Computed values

Ir3Co7 (P3m1) was studied in GGA-PBEsol, where its net magnetization equals 1.1 Bohr magnetons per atom.
Na₂HfVO₄ (P4/mmm) was studied in LAK, where its net magnetization equals 0.3 Bohr magnetons per atom.
Within GGA-PBE, GdB₅C (P4mm) (same cell size and shape as LaB₅C) is found to have a net magnetization of 0.9 Bohr magnetons per atom.
NiCu (C2/m) was studied in GGA-PBE, where its net magnetization equals 0.1 Bohr magnetons per atom.
Li₄Ti₃Cr₂O₁₂ (P1̄) was studied in PBE+U, where its net magnetization equals 0.2 Bohr magnetons per atom.
cubic antiperovskite Mn₃ZnC was studied in r²SCAN, where its net magnetization equals 1.9 Bohr magnetons per atom. In the lab, it shows a saturation moment per atom of 0.942 μB (cubic perovskite, ferromagnetic cubic phase, extrapolated from 231 K).
Co₂CuIn (P3m1) was studied in RPBE, where its net magnetization equals 0.8 Bohr magnetons per atom.
MnCo₃PbGe₃ (R3) (same cell size and shape as MnCo₃PbSi₃) was studied in optB88-vdW, where its net magnetization equals 0.3 Bohr magnetons per atom.